DFT results

mBEEF run on Ga3AlN3As in Pm, -2.4% biaxial strain in the (001) plane finished: density of states N(E) averaged over approximately EF ± 0.2 eV = 0.057 states/eV per atom
r2SCAN+rVV10 run on Sc3Zr in P4/mmm finished: density of states N(E) averaged over approximately EF ± 0.2 eV = 1.475 states/eV per atom, mean magnitude of the group velocity on the Fermi surface = 2.305 10⁵ m/s